HISS predicts that MgNbCo2 (110) [No. 225] (10.6 Å thin film) has a density of states within about 0.2 eV of the Fermi energy of 0.378 states/eV per atom, a spin polarization around the Fermi energy of 8.06 % and a maximum local spin moment of 1.769 μB.

PET-OMat-S (machine-learned potential) gives neutral V_{Sr} in Sr2CaPt7Si2 [No. 12] (36-atom supercell, referenced to the pure elements) a formation enthalpy of 2.4 eV.

SCAN+rVV10 gives neutral Si_{B} in T2-Ta5B2Si (periodic cell with 32 atoms) a density of states within about 0.4 eV of the Fermi energy of 0.291 states/eV per atom.

WC predicts that GaSiO3 (11-20) [No. 162] (7.0 Å thin film) has an ionization potential (IP) of 7.3 eV.

DFT-PBEsol predicts that MnCoGe (10-10) [No. 194] (10.4 Å thin film) has a surface energy of 2.2 J/m^2.

SevenNet-0 (machine-learned potential) predicts that AgPtCu10 [I4/mmm] has a Debye characteristic temperature from elastic data of 277.3 K.

r2SCAN+rVV10 gives Mn3P (001) [No. 63] (5.2 Å thin film) (remark: not the ground state) a magnetic moment of 2.8 μB/atom.

DFT-r2SCAN predicts that TaNi2Al5 [I4/mmm] has a density of states within about 0.2 eV of the Fermi energy of 0.263 states/eV per atom.

DFT (LDA) gives CuSn2As3 (010) [No. 9] (18.7 Å thin film) (remark: doubtful: it includes the strain energy of another functional's geometry) a surface energy of 0.7 J/m^2.

DFT-PBEsol predicts that a neutral Al vacancy (next to 8 Ru) in Ru4Al3B2 [P4/mmm] (36-atom cell) has a density of states within about 0.4 eV of the Fermi energy of 0.446 states/eV per atom.

DFT-r2SCAN predicts that ScGaAl2N4 [No. 6] has a CBM effective mass of 0.30 m₀.

DFT-PBEsol gives Zn2SnAs3 [No. 9] (remark: without LO-TO splitting) a highest phonon wavenumber at q = 0 (without LO–TO splitting) of 229 cm-1.

r2SCAN+rVV10 gives Se_{Bi} in RbGaBiH [No. 156] (substituted fraction x = 1/9) a calculated energy gap between occupied and unoccupied states of 0.000 eV.

MACE-MPA-0 (machine-learned potential) predicts that BaCa2Mg2In2 [No. 166] has a volume per atom of 33 Å³/atom.

DFT-HSE06 predicts that Ga_{B} (3-fold site) in TaMn2B4 [No. 71] (substituted fraction x = 1/20) (remark: doubtful: it includes the strain energy of another functional's geometry) has a substitutional energy of 4.2 eV.

r2SCAN+SOC predicts that ZrPtZnIn (110) [No. 216] (9.3 Å thin film) (remark: doubtful: it includes the strain energy of another functional's geometry) has a surface energy of 1.0 J/m^2.

vdW-DF-cx predicts that LaIr2B2C (100) [No. 139] (7.7 Å thin film) has a density of states within about 0.2 eV of the Fermi energy of 0.426 states/eV per atom.

PET-OMat-S (machine-learned potential) gives CsHSe [No. 160] a lowest q = 0 optical phonon frequency ν_opt (minus sign if imaginary) of 48.86 cm-1.

DFT (LDA) predicts that the (11-20) surface of InGa2B2Sb5 [R3m] (4.1 Å film) (remark: doubtful: it includes the strain energy of another functional's geometry) has a surface energy of 0.5 J/m^2.

DFT-r2SCAN gives Mo_{W} (site 1 of 3) in TaW3Se7Te [No. 156] (doped with 16.7% molybdenum) (remark: doubtful: the cells may be in different spin or electronic states, so their differences needn't come from the stated change) a density of states within about 0.4 eV of the Fermi energy of 0.191 states/eV per atom.

DFT (LDA) predicts that Cl_{Se} (site 1 of 2) in CuSe2Br [No. 14] (substituted fraction x = 1/16) has a total magnetic moment per cell of 0.950 μB and a maximum local spin moment of 0.141 μB.

DFT-r2SCAN predicts that Fe substituting for Pb in α-PbO2 [Pbcn] (6.25% Fe) (remark: doubtful: the moment doesn't fit the electron count, so bands are partly filled on this k-mesh) has a total magnetic moment per cell of 2.996 μB and a maximum local spin moment of 2.318 μB.

SevenNet-0 (machine-learned potential) predicts that Ti5Ni3 [No. 123] has a single-crystal elastic constant C44 of 31.21 GPa, a ν_VRH of 0.411, a longitudinal sound speed in the polycrystalline material of 5.473 km s⁻¹, a transverse acoustic velocity vT in polycrystalline form of 2.129 km s⁻¹ and a Debye characteristic temperature from elastic data of 297.2 K.

BEEF-vdW predicts that Ta_{Mo} (site 2 of 3) in TiMo3S2Se6 [No. 156] (substituted fraction x = 1/12) has a density of states within about 0.4 eV of the Fermi energy of 0.253 states/eV per atom.

PBEsol+DMFT gives MnCo2Sn3 [No. 65] a max. long-lived d moment (PM state) of 3.020 μB and a max. d-shell μ_inst of 3.260 μB.

DFT-r2SCAN predicts that Cr2MoCo5 [Cmmm] has a volume per atom of 11 Å³/atom.

PET-OMat-S+D3(BJ) (machine-learned potential) predicts that Ag2CdSiSeTe3 [No. 8] (remark: without LO-TO splitting) has a highest phonon wavenumber at q = 0 (without LO–TO splitting) of 376 cm-1.

DFT-r2SCAN gives Sb substituting for As (4-fold site) in YCuAs2 [C2/m] (1 in 16) (remark: doubtful: the cells may differ in a second way, such as a distortion that only some of them made, so their differences needn't come from the stated change) a substitutional energy of 0.8 eV.

DFT-r2SCAN predicts that neutral O_{i} in WMo3Se6Te2 [No. 44] (periodic cell with 24 atoms) has a calculated largest spacing between adjacent energy levels near the Fermi level of 0.855 eV and a calculated energy gap between occupied and unoccupied states of 0.855 eV.

DFT (LDA) gives Mo3IrPt2 [No. 10] a density of states within about 0.4 eV of the Fermi energy of 0.618 states/eV per atom.

vdW-DF-C09 predicts that ZrTi3S4Se4 [No. 8] (remark: doubtful: it includes the strain energy of another functional's geometry) has an E_f of -1.4 eV/atom.

r2SCAN+D3(BJ) predicts that ScPoBr [No. 59] has an a of 3.989 Å, a unit-cell parameter b of 5.970 Å and a c lattice constant of 7.974 Å.